Crystal & Space group & System & measured & Functional & Remark & Work function [eV] \\
\hline
TaNbN2 & Amm2 & (100) surface, 7.4 Å film & - & GGA-PBE & - & 4.23 \\
Ti$_{3}$CN$_{2}$ & P$\bar{3}$m1 & (10$\bar{1}$0) surface, 10.4 Å film & - & GGA-PBEsol & - & 3.86 \\
Heusler Ru$_{2}$AlTi & Fm$\bar{3}$m & (110) surface, 6.4 Å film & - & GGA-PBE & - & 4.61 \\
CaSn & Cmcm & (010) surface, 11.5 Å film & - & LDA & - & 2.76 \\
TaW & - & (100) film, about 10 Å thick, with Mo for the outermost Ta & - & RPBE & - & 3.83 \\
ordered TiSi$_{0.5}$Ge$_{1.5}$ & C2 & (100) surface, 6.5 Å film & - & GGA-PBEsol & - & 4.33 \\
MoSeS & - & nanosheet & - & r²SCAN & - & 5.59 \\
InAg & - & (100) thin film, about 7 Å thick (on the ordered crystal's own axes) & - & r2SCAN+rVV10 & - & 4.30 \\
FeB-type TiSi & - & (001) surface, 7.5 Å film & - & GGA-PBE & - & 4.07 \\
Lu & P6$_{3}$/mmc & (0001) surface, 8.0 Å film & Lu (P63/mmc): work function = 3.33 eV (polycrystal) & LDA & - & 3.60 \\
Al$_{2}$Cu$_{2}$Pt & - & (001) thin film, about 13 Å thick ({110} on the underlying tetragonal axes) & - & PBE+rVV10L & - & 3.88 \\
Li2ScAg2 & C2/m & (110) surface, 6.9 Å film & - & GGA-PBE & - & 2.86 \\
PbZr$_{2}$Si & Pmn2$_{1}$ & (100) surface, 8.0 Å film & - & GGA-PBE & - & 3.79 \\
Ru$_{2}$TaTi & P4/mmm & (110) surface, 8.8 Å film & - & LDA & - & 4.53 \\
Nb$_{5}$CN$_{4}$ & I4/m & (110) surface, 14.8 Å film & - & GGA-PBE & - & 3.28 \\
ZnLi$_{2}$ & R3m & (11$\bar{2}$0) surface, 8.5 Å film & - & GGA-PBE & - & 2.64 \\
Sn$_{3}$H & - & nanosheet, with F for the outermost H & - & GGA-PBEsol & - & 6.84 \\
FeNiB & Fmmm & (110) surface, 5.3 Å film & - & GGA-PBEsol & - & 4.63 \\
NiAs-type NiTe & P6$_{3}$/mmc & (10$\bar{1}$0) surface, 6.9 Å film & - & WC & - & 4.49 \\
Co$_{4}$Ru & C2/m & (001) surface, 15.8 Å film & - & r²SCAN & doubtful & 4.37 \\
AlNiZr & P$\bar{6}$2m & (10$\bar{1}$0) surface, 17.7 Å film & - & GGA-PBEsol & - & 3.75 \\
Co$_{2}$YGe$_{2}$ & I4/mmm & (100) surface, 7.8 Å film & - & GGA-PBEsol & - & 4.31 \\
PdNiGe2 & - & (100) film, about 9 Å thick (on the ordered crystal's own axes), with Pt for the outermost Ni & - & GGA-PBE & - & 4.57 \\
PdTiSi$_{2}$ & P2$_{1}$/m & (010) surface, 7.0 Å film & - & vdW-DF-cx & - & 4.39 \\